Computed values

Q: What does PBEsol ΔSCF on r2SCAN+rVV10 geometries give for a surface Ta atom (bonded to 5 N, and to Ru of the adsorbate; level with the adsorbate-free surface's top heavy atom) beside intact adsorbed Ru(EtCp)2 on clean (100) facet of the cubic polymorph of TaN (distorted structure) (adsorbate coverage of 0.65 per nm²) (remark: its lab check passed, but had no case like this; the thin slab distorts; the surface is metastable, as it has a lower form; a lower magnetic state wasn't used; partly dissociated, with a bond stretched by over 18%; the slab is probably too thin, so it may be 0.4 eV off; its calibration, in a metal, may not carry over; a bond of the surface opens)?
A: The Ta 4f7/2 BE (vs. E_F, one-point calibration to experiment) is 23.70 eV.

Q: What does PBEsol ΔSCF on r2SCAN+rVV10 geometries give for a Ta atom (bonded to 5 I, and to O of the surface) of intact adsorbed TaI5 on α-cristobalite SiO2(101) surface with 4.9 single silanol groups per nm² (adsorbate coverage of 0.61 per nm²) (remark: its lab check passed, but had no case like this; its calibration, in a metal, may not carry over; less sure for a transition metal in a compound)?
A: The Ta 4f7/2 core ionization energy (relative to the vacuum level of the surface with no adsorbate, calibrated using one experimental peak) is 31.47 eV.

Q: What does PBEsol ΔSCF on r2SCAN+rVV10 geometries give for a Ta atom (in Cl4Ta; bonded to 4 Cl, and to 2 O of the surface) of the adsorbed product of the step O-H* + TaCl5 → O-TaCl4* + HCl on OH-terminated amorphous HfO2 (6.7 OH nm⁻²) (adsorbate coverage of 0.84 per nm²) (remark: its lab check passed, but had no case like this; one small patch, and a learned potential made the glass; its calibration, in a metal, may not carry over; the product may have lower forms; less sure for a transition metal in a compound)?
A: The Ta 4f7/2 core ionization energy (relative to the vacuum level of the surface with no adsorbate, calibrated using one experimental peak) is 30.56 eV.

Task: estimate the r2SCAN ΔSCF on r2SCAN+rVV10 geometries result for a surface Ta atom (bonded to H and 10 Ta, and to Si of the adsorbate; level with the adsorbate-free surface's top heavy atom) beside reacted SiHCl3 (split into ClSi (on Ta), H (on Ta) and 2 × Cl (on Ta)) on Ta(110) (clean surface) (adsorbate coverage of 0.81 per nm²) (remark: its lab check passed, but had no case like this; other products may be lower).
Answer: Ta 4f7/2 BE (vs. E_F, one-point calibration to experiment) 21.82 eV, ΔE_B(Ta 4f7/2) relative to the substrate line 0.25 eV, initial-state component of the Ta 4f7/2 binding energy shift with respect to the substrate line 0.23 eV and final-state (screening) contribution to the Ta 4f7/2 binding energy shift from the substrate line 0.02 eV

Task: estimate the HSE06 ΔSCF on r2SCAN+rVV10 geometries result for a Ta atom (bonded to 5 N, and to N of the surface) of intact adsorbed Ta(NMe2)5 on bare β-Si3N4(0001) (coverage 0.67 per nm²) (remark: its lab check passed, but had no case like this; the surface is metastable, as it has a lower form; its calibration, in a metal, may not carry over; at best metastable, as a reacted form is lower; less sure, as electrons probably drifted into a level that the hole pulls down; less sure for a transition metal in a compound).
Answer: Ta 4f7/2 core ionization energy (relative to the vacuum level of the surface with no adsorbate, calibrated using one experimental peak) 31.43 eV

Task: estimate the PBEsol ΔSCF on r2SCAN+rVV10 geometries result for a Ta atom (in C8H24N4Ta; bonded to 4 N, and to 2 Ir of the surface) of the adsorbed product of the step Ta(NMe2)5 → Ta(NMe2)4* + NMe2* on Ir(111) (clean surface) (adsorbate coverage of 0.98 per nm²) (remark: its lab check passed, but had no case like this; its calibration, in a metal, may not carry over; the product may have lower forms; less sure for a transition metal in a compound).
Answer: Ta 4f7/2 BE (vs. E_F, one-point calibration to experiment) 23.84 eV

Q: What does RPBE ΔSCF on r2SCAN+rVV10 geometries give for a Ta atom (bonded to 5 Cl, and to 3 Co of the surface) of intact adsorbed TaCl5 on Co(0001) (clean surface) (adsorbate coverage of 1.19 per nm²) (remark: its lab check passed, but had no case like this; its calibration, in a metal, may not carry over; about the mean of a spin-split line; less sure for a transition metal in a compound)?
A: The Ta 4f7/2 BE (vs. E_F, one-point calibration to experiment) is 23.91 eV.

Task: estimate the PBEsol ΔSCF on r2SCAN+rVV10 geometries result for a surface Ta atom (bonded to 5 O, and to N of the adsorbate; 3.8 Å below the adsorbate-free surface's top heavy atom) beside intact adsorbed aniline on OH-terminated amorphous Ta2O5 (4.7 OH nm⁻²) (adsorbate coverage of 0.79 per nm²) (remark: its lab check passed, but had no case like this; one small patch, and a learned potential made the glass; the surface is metastable, as it has a lower form; its calibration, in a metal, may not carry over; less sure for a transition metal in a compound).
Answer: Ta 4f7/2 core ionization energy (relative to the vacuum level of the surface with no adsorbate, calibrated using one experimental peak) 30.19 eV

Q: What does PBEsol ΔSCF on r2SCAN+rVV10 geometries give for a Ta atom (in C8H24N4Ta; bonded to 4 N, and to 2 Ni of the surface) of reacted Ta(NMe2)5 (split into C8H24N4Ta (on Ni and Si) and C2H6N (on Ni and Si)) on clean NiSi(010) surface (indexed in Pnma with b as the shortest axis) (adsorbate coverage of 0.44 per nm²) (remark: its lab check passed, but had no case like this; the thin slab distorts; the surface is metastable, as it has a lower form; its calibration, in a metal, may not carry over; other products may be lower; less sure for a transition metal in a compound)?
A: The Ta 4f7/2 BE (vs. E_F, one-point calibration to experiment) is 23.98 eV.

Q: What does PBEsol ΔSCF on r2SCAN+rVV10 geometries give for a Ta atom (in C8H20N2OTa; bonded to 2 N and O, and to 3 O of the surface) of the adsorbed product of the step O-Ta(NtBu)(NEt2)2* + H2O → O-Ta(NtBu)(NEt2)(OH)* + HNEt2 (earlier: Ta(NtBu)(NEt2)3 binds at O-H and loses NEt2 as HNEt2) on amorphous InGaZnO4 with 6.9 OH per nm² (coverage 0.86 per nm²) (remark: its lab check passed, but had no case like this; one small patch, and a learned potential made the glass; the surface is metastable, as it has a lower form; its calibration, in a metal, may not carry over; the product may have lower forms; less sure for a transition metal in a compound)?
A: The Ta 4f7/2 core ionization energy (relative to the vacuum level of the surface with no adsorbate, calibrated using one experimental peak) is 28.50 eV.